Calculated properties

| Formula | Space group | System | Theory | Remark | Result | measured |
|---|---|---|---|---|---|---|
| BeF2 | Cm, No. 8 | - | HSE06 | - | theoretical minimum direct energy gap 10.39 eV | - |
| Sc2Zr3S9 | C2/m | - | r2SCAN | - | volume per atom 23.1 Å³ per atom | - |
| hexagonal La2O2S (01-11) | P-3m1, No. 164 | - | r2SCAN | - | ionisation potential from a semi-local functional 5.26 eV; semi-local DFT electron affinity (EA) 1.88 eV | - |
| anatase TiO2 | - | - | HSE06 | - | theoretical band gap Eg 3.64 eV | band gap = 3.3 eV (anatase) |
| TlSr2TaO6 | P21/c | O vacancy | the study of a defect in HSE06 (with r²SCAN's lattice and size correction) | - | donor level below the CBM (HSE06) 1.58 eV; distance of the deepest anion-vacancy transition level from the closest band edge in HSE06 1.58 eV | - |
| SmPd2Pb | Pmma, No. 51 | - | PBEsol | - | ρ 11.00 g/cm^3; density of states at the Fermi energy 0.43 per eV per atom | - |
| Y2AlSi | P2_1/m, No. 11 | - | PBEsol | - | G 54 GPa; Young's modulus (Y) 132 GPa | - |
| Sc4SeS4 | C222_1, No. 20 | - | r2SCAN | - | ΔHf -2.10 eV atom⁻¹ | - |
| HfZr2Cl6 | Cm, No. 8 | - | HSE06 | - | theoretical band gap Eg 1.41 eV | - |
| Al3O3N | R-3m, No. 166 | - | HSE06 | - | theoretical band gap Eg 5.86 eV | - |
| LiTiSiO4 | Pnma, No. 62 | - | HSE06 | the magnetic order is undecided | net magnetic moment μ 0.00 μ_B/atom | - |
| Mg4Ag11Be | Amm2, No. 38 | - | r2SCAN | - | energy relative to the most stable decomposition products 64 meV per atom; crystal binding energy relative to isolated atoms 2.70 eV atom⁻¹; density of states at the Fermi energy 0.27 per eV per atom | - |